{"compound": "a-InGaZnO4 at a low density of 5.24 g/cm³", "system": "Ga atom (neighbours O at 1.81, 1.81, 1.85 and 1.94 Å; nearest metal Zn at 3.02 Å; 2.34 Å from the defect) at interstitial H (charge +1; as a hydroxyl; nearest metals Ga at 2.3 Å, Zn at 2.6 Å, In at 2.6 Å, Zn at 3.1 Å and Zn at 3.4 Å)", "method": "HSE06 on r2SCAN geometries", "remark": "such values missed their lab check; a learned potential made the glass", "quadrupole coupling C_Q of ⁷¹Ga [MHz]": 23.1, "field-gradient asymmetry η": 0.19}